Computed values

Q: What does r²SCAN give for Cs2IrF6 (P-3m1) (remark: without LO-TO splitting)?
A: The highest-frequency Γ mode without LO–TO splitting is 592 cm-1.